Q: What does r2SCAN-D4//ωB97X-D3(BJ) give for the gas-phase dissociative ionization e⁻ + Y(NH2)(NEtMe)2 → Y(NEtMe)2⁺ (rearranged) + NH2 + 2 e⁻ (remark: not checked against measurements)?
A: The 0 K thermochemical limit for the reaction is 8.79 eV.

Task: estimate the CCSD(T)//ωB97X-D3(BJ) result for the gas-phase dissociative electron attachment e⁻ + Ni(CO)(PMe3) → Ni(PMe3)⁻ (as loosely held pieces) + CO (remark: not checked against measurements; some of this molecule's thresholds have a large triples correction).
Answer: 0 K thermochemical limit for the reaction 2.56 eV

Task: estimate the CCSD(T)//ωB97X-D3(BJ) result for the gas-phase dissociative ionization e⁻ + SiMe2(OEt)2 → SiMe2(OEt) + OEt⁺ (rearranged) + 2 e⁻ (remark: not checked against measurements).
Answer: 0 K thermochemical limit for the reaction 11.58 eV

Task: estimate the B2GP-PLYP-D3(BJ)//ωB97X-D3(BJ) result for the gas-phase ion-pair formation e⁻ + YCl2(NHtBu) → YCl(NHtBu)⁺ (rearranged) + Cl⁻ + e⁻ (remark: not checked against measurements).
Answer: 0 K thermochemical limit for the reaction 7.41 eV

Q: What does r2SCAN-D4//ωB97X-D3(BJ) give for the gas-phase ion-pair formation e⁻ + SeMe(NEt2) → Se(NEt2)⁺ + CH3⁻ + e⁻ (remark: not checked against measurements)?
A: The 0 K thermochemical limit for the reaction is 9.55 eV.

Q: What does B2GP-PLYP-D3(BJ)//ωB97X-D3(BJ) give for the gas-phase ion-pair formation e⁻ + LaCl2(NEt2) → LaCl(NEt2)⁺ (rearranged) + Cl⁻ + e⁻ (remark: not checked against measurements)?
A: The 0 K thermochemical limit for the reaction is 6.82 eV.

Task: estimate the ωB97M-V//ωB97X-D3(BJ) result for the gas-phase DEA channel TaCl₄(NiPr₂) + e⁻ → TaCl₄ + NiPr₂⁻ (remark: not checked against measurements).
Answer: 0 K thermochemical limit for the reaction 2.46 eV

Task: estimate the B2GP-PLYP-D3(BJ)//ωB97X-D3(BJ) result for the gas-phase ion-pair formation e⁻ + CoCp(NCMe) → CoCp⁻ + MeCN⁺ + e⁻ (NCMe: acetonitrile) (remark: not checked against measurements; a ground state's spin is unsure; spin-contaminated; a structure keeps a stray imaginary mode).
Answer: 0 K thermochemical limit for the reaction 12.21 eV

Task: estimate the CCSD(T)//ωB97X-D3(BJ) result for the gas-phase dissociative electron attachment e⁻ + SiMe3(NEtMe) → SiMe3 + NEtMe⁻ (remark: not checked against measurements).
Answer: 0 K thermochemical limit for the reaction 3.47 eV

Task: estimate the CCSD(T)//ωB97X-D3(BJ) result for the gas-phase dissociative ionization e⁻ + GaPhCl2 → GaPhCl⁺ + Cl + 2 e⁻ (remark: not checked against measurements).
Answer: 0 K thermochemical limit for the reaction 11.27 eV

Task: estimate the B2GP-PLYP-D3(BJ)//ωB97X-D3(BJ) result for the gas-phase dissociative electron attachment e⁻ + B(NH2)(NHtBu)2 → B(NH2)(NHtBu)⁻ + NHtBu (remark: not checked against measurements).
Answer: 0 K thermochemical limit for the reaction 4.87 eV

Task: estimate the PBE0-D3(BJ)//ωB97X-D3(BJ) result for the gas-phase dissociative ionization e⁻ + AlMe2(iPr-amd) → AlMe(iPr-amd)⁺ + CH3 + 2 e⁻ (iPr-amd: N,N'-diisopropylacetamidinato) (remark: not checked against measurements).
Answer: 0 K thermochemical limit for the reaction 8.36 eV

Q: What does r2SCAN-D4//ωB97X-D3(BJ) give for the gas-phase dissociative ionization e⁻ + SnMe3(NiPr2) → SnMe2(NiPr2)⁺ + CH3 + 2 e⁻ (remark: not checked against measurements)?
A: The 0 K thermochemical limit for the reaction is 8.35 eV.

Q: What does B2GP-PLYP-D3(BJ)//ωB97X-D3(BJ) give for the gas-phase ion-pair formation e⁻ + La(NHMe)3 → La(NHMe)2⁺ (rearranged) + NHMe⁻ + e⁻ (remark: not checked against measurements)?
A: The 0 K thermochemical limit for the reaction is 7.99 eV.

Q: What does PBE0-D3(BJ)//ωB97X-D3(BJ) give for the gas-phase ion-pair formation e⁻ + TeH(NMe2) → TeH⁻ + NMe2⁺ (rearranged) + e⁻ (remark: not checked against measurements)?
A: The 0 K thermochemical limit for the reaction is 5.49 eV.

Task: estimate the ωB97M-V//ωB97X-D3(BJ) result for the gas-phase dissociative ionization e⁻ + CrO2H(NMe2) → CrO2H⁺ (rearranged) + NMe2 + 2 e⁻ (remark: not checked against measurements; unsure, as CCSD(T) disagrees; the double hybrid and the other functionals disagree).
Answer: 0 K thermochemical limit for the reaction 10.13 eV

Q: What does B2GP-PLYP-D3(BJ)//ωB97X-D3(BJ) give for the gas-phase dissociative electron attachment e⁻ + YCl3(NMe3) → YCl3⁻ + NMe3 (remark: not checked against measurements)?
A: The 0 K thermochemical limit for the reaction is 0.35 eV.

Q: What does B2GP-PLYP-D3(BJ)//ωB97X-D3(BJ) give for the gas-phase dissociative electron attachment e⁻ + Y(NH2)(NMe2)2 → Y(NH2)(NMe2) + NMe2⁻ (remark: not checked against measurements)?
A: The 0 K thermochemical limit for the reaction is 3.14 eV.

Q: What does PBE0-D3(BJ)//ωB97X-D3(BJ) give for the gas-phase dissociative ionization e⁻ + YCl3(NMe3) → YCl2(NMe3)⁺ + Cl + 2 e⁻ (remark: not checked against measurements)?
A: The 0 K thermochemical limit for the reaction is 11.01 eV.

Task: estimate the ωB97M-V//ωB97X-D3(BJ) result for the gas-phase dissociative ionization e⁻ + BMe2(tBu) → BMe2⁺ + tBu + 2 e⁻ (remark: not checked against measurements).
Answer: 0 K thermochemical limit for the reaction 9.89 eV

Task: estimate the CCSD(T)//ωB97X-D3(BJ) result for the gas-phase dissociative ionization e⁻ + AlH2(SMe) → AlH2 + SMe⁺ (rearranged) + 2 e⁻ (remark: not checked against measurements).
Answer: 0 K thermochemical limit for the reaction 11.78 eV

Task: estimate the r2SCAN-D4//ωB97X-D3(BJ) result for the gas-phase dissociative ionization e⁻ + GaH2(hmds) → GaH(hmds) + H⁺ + 2 e⁻ (hmds: bis(trimethylsilyl)amido) (remark: not checked against measurements).
Answer: 0 K thermochemical limit for the reaction 16.85 eV

Q: What does PBE0-D3(BJ)//ωB97X-D3(BJ) give for the gas-phase dissociative ionization e⁻ + TeMe(NiPr2) → TeMe + NiPr2⁺ (rearranged) + 2 e⁻ (remark: not checked against measurements)?
A: The 0 K thermochemical limit for the reaction is 6.28 eV.

Task: estimate the r2SCAN-D4//ωB97X-D3(BJ) result for the gas-phase dissociative electron attachment e⁻ + Si(OMe)3(dmp) → Si(OMe)3⁻ + dmp (dmp: 3-dimethylaminopropyl) (remark: not checked against measurements).
Answer: 0 K thermochemical limit for the reaction 2.43 eV

Q: What does B2GP-PLYP-D3(BJ)//ωB97X-D3(BJ) give for the gas-phase dissociative electron attachment e⁻ + Mg(EtCp)F → MgF⁻ + EtCp (remark: not checked against measurements)?
A: The 0 K thermochemical limit for the reaction is 2.19 eV.

Q: What does PBE0-D3(BJ)//ωB97X-D3(BJ) give for the gas-phase dissociative electron attachment e⁻ + Fe(C2Me2)(CO)4 → Fe(C2Me2)(CO)3⁻ + CO (C2Me2: 2-butyne) (remark: not checked against measurements; the double hybrid and the other functionals disagree)?
A: The 0 K thermochemical limit for the reaction is -0.81 eV.

Task: estimate the r2SCAN-D4//ωB97X-D3(BJ) result for the gas-phase dissociative electron attachment e⁻ + Te(OiPr)2 → Te(OiPr)⁻ + OiPr (remark: not checked against measurements).
Answer: 0 K thermochemical limit for the reaction 0.48 eV

Q: What does PBE0-D3(BJ)//ωB97X-D3(BJ) give for the gas-phase dissociative electron attachment e⁻ + NbCl5(py) → NbCl4(py) + Cl⁻ (py: pyridine) (remark: not checked against measurements)?
A: The 0 K thermochemical limit for the reaction is -0.58 eV.

Task: estimate the CCSD(T)//ωB97X-D3(BJ) result for the gas-phase dissociative electron attachment e⁻ + AlMe2(OtBu) → AlMe2⁻ + OtBu (remark: not checked against measurements).
Answer: 0 K thermochemical limit for the reaction 4.21 eV

Task: estimate the ωB97M-V//ωB97X-D3(BJ) result for the gas-phase ion-pair formation e⁻ + Pd(NH2)(acac) → Pd(acac)⁺ + NH2⁻ + e⁻ (acac: acetylacetonato) (remark: not checked against measurements).
Answer: 0 K thermochemical limit for the reaction 9.05 eV

Task: estimate the B2GP-PLYP-D3(BJ)//ωB97X-D3(BJ) result for the gas-phase dissociative ionization e⁻ + YCl3(NMe3) → YCl3⁺ + NMe3 + 2 e⁻ (remark: not checked against measurements).
Answer: 0 K thermochemical limit for the reaction 12.48 eV

Q: What does r2SCAN-D4//ωB97X-D3(BJ) give for the gas-phase dissociative ionization e⁻ + Ti(NHtBu)(OMe)3 → Ti(NHtBu)(OMe)2⁺ + OCH3 + 2 e⁻ (remark: not checked against measurements)?
A: The 0 K thermochemical limit for the reaction is 10.14 eV.